Calculated properties

[an optimally tuned hybrid with spin-orbit coupling] Rb3AuSn4 (Pmmn): theoretical band gap = 1.05 eV
[r²SCAN+rVV10] orthorhombic La2Zn5Al (Cmcm, No. 63), (131) surface plane: surface energy = 1.32 J/m²
[DFT-r2SCAN] orthorhombic TiCu3Zn (Cmcm, No. 63), (100) surface plane: work function = 4.45 eV
[DFT-r2SCAN] tetragonal La2MgRu2 (P4/mbm, No. 127), (210) surface plane (remark: perhaps lowered by a distortion): surface energy = 0.75 J/m²